MoPdRh7 in Imm2; r2SCAN-L (remark: doubtful: it includes the strain energy of another functional's geometry); mixing energy relative to MoPd<sub>8</sub> and MoRh<sub>8</sub> in the I4/mmm structure: 14.48 meV per atom
RhPd<sub>7</sub>Mo in Fmm2; optB88-vdW (remark: doubtful: it includes the strain energy of another functional's geometry); mixing energy relative to MoPd<sub>8</sub> and MoRh<sub>8</sub> in the I4/mmm structure: 11.24 meV per atom